Simulation summary

N on Sb's site in GaAlSb2 (P-4m2) (an ordered alloy) was studied in DD-RSH-CAM (remark: a charge may not be stable), where its lowest stable defect charge state equals -2 e.
Within DFT-HSE06, Re on Al's site in zinc-blende AlP (F-43m) (remark: a charge may not be stable) is found to have a lowest stable defect charge state of -1 e.
Substitutional Cr on the Sb site (CrSb) in stibnite antimony trisulfide (Pnma) (on the 4c site with 5 S neighbours at a mean 2.70 Å) was studied in DFT-HSE06 (remark: a charge may not be stable; this method missed its lab check), where its lowest stable defect charge state equals -3 e.